Simulation summary

[r2SCAN] PbS (space group Fm-3m), (111) surface, 17.3 Å slab, relaxed in the 1×1 cell, cut between atomic planes 1.73 Å apart, with Pb outermost on one side and S on the other, on the side cut with S outermost, for the Pb atom 1.28 Å below the outermost atom (remark: may depend on the slab's thickness): vertical shift from the bulk lattice site (positive towards the vacuum) = 0.62 Å, lateral atomic relaxation from the bulk-truncated position = 0.00 Å, q_Bader = 1.04 e, d_min(Pb-S) = 2.754 Å, atomic moment μat = 0.05 Bohr magnetons
[r2SCAN] CuZn (space group Pm-3m), (110) surface, 16.5 Å slab, relaxed in the 1×1 cell, cut between atomic planes 2.06 Å apart, with Cu and Zn outermost on both sides, for the Cu atom 0.18 Å below the outermost atom: vertical shift from the bulk lattice site (positive towards the vacuum) = -0.07 Å, lateral atomic relaxation from the bulk-truncated position = 0.00 Å, q_Bader = -0.20 e, d_min(Cu-Zn) = 2.492 Å
[r2SCAN] HfSi2 (space group Cmcm), (100) surface, C49 structure, axes c < a < b, 16.5 Å slab, relaxed in the 1×1 cell, a cut that shares one atomic plane's atoms between the two sides, with 1 Hf and 1 Si per cell outermost on one side and 1 Hf and 3 Si per cell on the other, on the side cut with 1 Hf and 3 Si per cell outermost, for the outermost Si atom (remark: r2SCAN probably overstates the clean faces' magnetism): vertical shift from the bulk lattice site (positive towards the vacuum) = 0.90 Å, lateral atomic relaxation from the bulk-truncated position = 2.29 Å, q_Bader = -0.12 e, minimum Si-Si distance = 2.326 Å, atomic moment μat = 0.00 Bohr magnetons
[PBEsol] Pt (space group Fm-3m), kink in the close-packed A ledge with a square microfacet on the (111) surface plane, unreconstructed, from the vicinal (659) surface with kinks 9.7 Å apart and terraces 9.1 Å wide, mean over the Pt atoms with 10 neighbours within 3.32 Å: outward displacement from the bulk position normal to the vicinal surface = 0.17 Å, mean bond-length relaxation (d − d_bulk)/d_bulk = 0.7 %, centre of the occupied d band (εd − EF) = -2.84 eV
[PBEsol] NiAl (space group Pm-3m), kink in the step along [1-11] on the (110) surface, unreconstructed, from the vicinal (6 5 -2) surface with kinks 8.3 Å apart and terraces 7.7 Å wide, the sort of kink that has 0.5 more Al atoms than the crystal and its terraces would have, for the Ni atom with 9 neighbours within 2.98 Å: outward displacement from the bulk position normal to the vicinal surface = -0.17 Å, mean bond-length relaxation (d − d_bulk)/d_bulk = -2.3 %, centre of the occupied d band (εd − EF) = -2.02 eV
[r2SCAN] ZrO2 (space group P4_2/nmc), (101) surface, tetragonal structure, 17.8 Å slab, relaxed in the 1×1 cell, cut between atomic planes 1.17 Å apart, with O outermost on both sides, for the Zr atom 0.82 Å below the outermost atom: vertical shift from the bulk lattice site (positive towards the vacuum) = 0.01 Å, lateral atomic relaxation from the bulk-truncated position = 0.11 Å, q_Bader = 2.65 e, d_min(Zr-O) = 2.043 Å
[PBEsol] Co (space group P63/mmc), step along [-12-10] on the (10-10) surface, unreconstructed, terrace ending in a close pair of planes, one layer high, from the vicinal (40-41) surface with terraces 15.8 Å wide, second lowest-energy edge termination in PBEsol, whose least coordinated atom is Co with 6 neighbours, for the Co atom with 6 neighbours within 2.92 Å: outward displacement from the bulk position normal to the vicinal surface = -0.21 Å, mean bond-length relaxation (d − d_bulk)/d_bulk = -3.2 %, centre of the occupied d band (εd − EF) = -1.98 eV, atomic moment μat = 1.84 Bohr magnetons
[r2SCAN] Si (space group P6_3/mmc), (10-10) surface, hexagonal-diamond structure, 19.9 Å slab, relaxed in the 1×1 cell, cut between atomic planes 2.21 Å apart, for the Si atom 1.16 Å below the outermost atom: vertical shift from the bulk lattice site (positive towards the vacuum) = 0.02 Å, lateral atomic relaxation from the bulk-truncated position = 0.06 Å, q_Bader = 0.07 e, minimum Si-Si distance = 2.304 Å
[PBEsol] Ir (space group Fm-3m), kink in a step parallel to the [1-10] direction on the (110) facet, unreconstructed, from the vicinal (10 11 -2) surface with kinks 10.8 Å apart and terraces 10.1 Å wide, for the Ir atom with 6 neighbours within 3.25 Å: outward displacement from the bulk position normal to the vicinal surface = -0.19 Å, mean bond-length relaxation (d − d_bulk)/d_bulk = -3.6 %, centre of the occupied d band (εd − EF) = -2.79 eV
[r2SCAN] BN (space group P6_3mc), (10-10) surface, wurtzite structure, 19.8 Å slab, relaxed in the 1×1 cell, cut between atomic planes 1.47 Å apart, with B and N outermost on both sides, for the outermost N atom: vertical shift from the bulk lattice site (positive towards the vacuum) = -0.05 Å, lateral atomic relaxation from the bulk-truncated position = 0.08 Å, q_Bader = -2.22 e, d_min(N-B) = 1.387 Å
[r2SCAN] Cu3Sn (space group Pmmn), (010) surface, D0a structure, axes b < c < a, 17.1 Å slab, relaxed in the 1×1 cell, cut between atomic planes 2.14 Å apart, with Cu and Sn outermost on both sides, for the Cu atom 0.35 Å below the outermost atom: vertical shift from the bulk lattice site (positive towards the vacuum) = -0.08 Å, lateral atomic relaxation from the bulk-truncated position = 0.01 Å, q_Bader = -0.07 e, minimum Cu-Cu distance = 2.585 Å
[r2SCAN] Ni2Al3 (space group P-3m1), (10-10) surface, D513 structure, 17.3 Å slab, relaxed in the 1×1 cell, cut between atomic planes 1.16 Å apart, with Al outermost on one side and Ni and Al on the other, on the side cut with Al outermost, for the Al atom 1.09 Å below the outermost atom: vertical shift from the bulk lattice site (positive towards the vacuum) = -0.01 Å, lateral atomic relaxation from the bulk-truncated position = 0.05 Å, q_Bader = 1.50 e, d_min(Al-Ni) = 2.431 Å
[PBEsol] Ni (space group Fm-3m), open step along [11-2] on the (111) surface, unreconstructed, one layer high, from the vicinal (132) surface with terraces 4.9 Å wide, for the Ni atom with 10 neighbours within 2.94 Å: outward displacement from the bulk position normal to the vicinal surface = 0.02 Å, mean bond-length relaxation (d − d_bulk)/d_bulk = -0.3 %, centre of the occupied d band (εd − EF) = -1.92 eV, atomic moment μat = 0.67 Bohr magnetons
[r2SCAN] Ti5Si3 (space group P63/mcm), (0001) surface, Mn5Si3-type structure, 15.3 Å slab, relaxed in the 1×1 cell, cut between atomic planes 1.28 Å apart, with Ti outermost on one side and Ti and Si on the other, on the side cut with Ti and Si outermost, for the Ti atom 0.18 Å below the outermost atom (remark: r2SCAN probably overstates the clean faces' magnetism): vertical shift from the bulk lattice site (positive towards the vacuum) = -0.17 Å, lateral atomic relaxation from the bulk-truncated position = 0.00 Å, q_Bader = 1.08 e, d_min(Ti-Si) = 2.541 Å, atomic moment μat = 0.32 Bohr magnetons
[PBEsol] W (space group Im-3m), kink in the step along [-111] on the (211) surface, unreconstructed, from the vicinal (15 5 8) surface with kinks 8.2 Å apart and terraces 10.7 Å wide, mean over the W atoms with 8 neighbours within 3.28 Å: outward displacement from the bulk position normal to the vicinal surface = -0.17 Å, mean bond-length relaxation (d − d_bulk)/d_bulk = -2.6 %, centre of the occupied d band (εd − EF) = -2.25 eV
[r2SCAN] FeAl (space group Pm-3m), (111) surface, 16.4 Å slab, relaxed in the 1×1 cell, cut between atomic planes 0.82 Å apart, with Fe outermost on one side and Al on the other, on the side cut with Fe outermost, for the Fe atom 1.19 Å below the outermost atom (remark: a lower, probably false magnetic state was set aside): vertical shift from the bulk lattice site (positive towards the vacuum) = 0.20 Å, lateral atomic relaxation from the bulk-truncated position = 0.00 Å, q_Bader = -1.21 e, d_min(Fe-Al) = 2.4 Å